Within GW (G0W0 from PBE), CsRbH2 (P4/mmm) (+1.2% (110) biaxial strain) is found to have a calculated smallest valence-to-conduction band gap at the same k-point of 4.813 eV.

Within HSE06 hybrid DFT, K2NaLaF6 (I4/m) is found to have a calculated smallest valence-to-conduction band gap at the same k-point of 8.432 eV.